First-principles data

With LAK + Boltzmann transport with a constant mean free path, we obtain for LaCu4P3 [P4/nmm] (r2SCAN structure) (remark: the same calculation in r2SCAN missed its lab check; a component's sign depends on the scattering that is assumed) an ordinary low-field Hall coefficient RH for B ∥ a at 295 K (negative for electrons) of 16.0 ×10⁻¹⁰ m³/C, an initial slope dρ_H/dB of the ordinary Hall resistivity at 295 K for B ∥ c (negative if electron-like) of 2.56 ×10⁻¹⁰ m³/C and a low-field ordinary Hall constant at 295 K, averaged over field directions (positive if hole-like) of 11.5 ×10⁻¹⁰ m³/C.

Calculations on Nb5Ni4P4 [I4/m, tetragonal] (r2SCAN-relaxed structure) with LAK + Boltzmann transport with a constant relaxation time (remark: the same calculation in r2SCAN missed its lab check on Hall coefficients for a constant mean free path; a component's sign depends on the scattering that is assumed) yield an ordinary low-field Hall coefficient RH for B ∥ a at 295 K (negative for electrons) of 1.30 ×10⁻¹⁰ m³/C, an initial slope dρ_H/dB of the ordinary Hall resistivity at 295 K for B ∥ c (negative if electron-like) of -0.161 ×10⁻¹⁰ m³/C and a low-field ordinary Hall constant at 295 K, averaged over field directions (positive if hole-like) of 0.815 ×10⁻¹⁰ m³/C.

With LAK + Boltzmann transport with a constant relaxation time, we obtain for B2Ni7Y3 [P63/mmc, hexagonal] (r2SCAN-relaxed structure) (remark: the same calculation in r2SCAN missed its lab check on Hall coefficients for a constant mean free path) an ordinary low-field Hall coefficient RH for B ∥ a at 295 K (negative for electrons) of -3.06 ×10⁻¹⁰ m³/C, an initial slope dρ_H/dB of the ordinary Hall resistivity at 295 K for B ∥ c (negative if electron-like) of -3.09 ×10⁻¹⁰ m³/C and a low-field ordinary Hall constant at 295 K, averaged over field directions (positive if hole-like) of -3.07 ×10⁻¹⁰ m³/C.

With LAK + Boltzmann transport with a constant relaxation time, we obtain for B2Ru3Y [P6/mmm, hexagonal] (r2SCAN-relaxed structure) (remark: the same calculation in r2SCAN missed its lab check on Hall coefficients for a constant mean free path) an ordinary low-field Hall coefficient RH for B ∥ a at 295 K (negative for electrons) of 1.68 ×10⁻¹⁰ m³/C, an initial slope dρ_H/dB of the ordinary Hall resistivity at 295 K for B ∥ c (negative if electron-like) of 0.151 ×10⁻¹⁰ m³/C and a low-field ordinary Hall constant at 295 K, averaged over field directions (positive if hole-like) of 1.17 ×10⁻¹⁰ m³/C.

With r2SCAN + spin-orbit coupling + Boltzmann transport with a constant mean free path, we obtain for Ag2BiO3 [Pnna] (r2SCAN structure, axes a < b < c) (remark: the same calculation in r2SCAN missed its lab check; its Fermi surface is small, so slight doping could change this greatly; so anisotropic that a polycrystal's value can lie far from the mean) an ordinary low-field Hall coefficient RH for B ∥ a at 295 K (negative for electrons) of -487 ×10⁻¹⁰ m³/C, an ordinary Hall coefficient for B ∥ b and ωcτ ≪ 1 at 295 K (RH < 0 for electrons) of -269 ×10⁻¹⁰ m³/C, an initial slope dρ_H/dB of the ordinary Hall resistivity at 295 K for B ∥ c (negative if electron-like) of 304 ×10⁻¹⁰ m³/C and a low-field ordinary Hall constant at 295 K, averaged over field directions (positive if hole-like) of -151 ×10⁻¹⁰ m³/C.

With PBEsol + Boltzmann transport with a constant mean free path, we obtain for Ga5Ni [I4/mcm, tetragonal] (r2SCAN-relaxed structure) (remark: the same calculation in r2SCAN missed its lab check; the mean Hall coefficient's sign depends on the scattering that is assumed; so anisotropic that a polycrystal's value can lie far from the mean) an ordinary low-field Hall coefficient RH for B ∥ a at 295 K (negative for electrons) of 0.805 ×10⁻¹⁰ m³/C, an initial slope dρ_H/dB of the ordinary Hall resistivity at 295 K for B ∥ c (negative if electron-like) of -3.77 ×10⁻¹⁰ m³/C and a low-field ordinary Hall constant at 295 K, averaged over field directions (positive if hole-like) of -0.720 ×10⁻¹⁰ m³/C.

Calculations on SrPd2As2 [I4/mmm] (r2SCAN structure) with HSE06 + Boltzmann transport with a constant mean free path (remark: the same calculation in r2SCAN missed its lab check; a component's sign depends on the scattering that is assumed) yield an ordinary low-field Hall coefficient RH for B ∥ a at 295 K (negative for electrons) of -0.343 ×10⁻¹⁰ m³/C, an initial slope dρ_H/dB of the ordinary Hall resistivity at 295 K for B ∥ c (negative if electron-like) of -0.639 ×10⁻¹⁰ m³/C and a low-field ordinary Hall constant at 295 K, averaged over field directions (positive if hole-like) of -0.441 ×10⁻¹⁰ m³/C.

With PBEsol + Boltzmann transport with a constant mean free path, we obtain for MnP-type PtGe [Pnma] (r2SCAN structure, axes b < a < c) (remark: the same calculation in r2SCAN missed its lab check; the mean Hall coefficient's sign depends on the scattering that is assumed) an ordinary low-field Hall coefficient RH for B ∥ a at 295 K (negative for electrons) of -0.254 ×10⁻¹⁰ m³/C, an ordinary Hall coefficient for B ∥ b and ωcτ ≪ 1 at 295 K (RH < 0 for electrons) of -2.84 ×10⁻¹⁰ m³/C, an initial slope dρ_H/dB of the ordinary Hall resistivity at 295 K for B ∥ c (negative if electron-like) of -0.047 ×10⁻¹⁰ m³/C and a low-field ordinary Hall constant at 295 K, averaged over field directions (positive if hole-like) of -1.05 ×10⁻¹⁰ m³/C.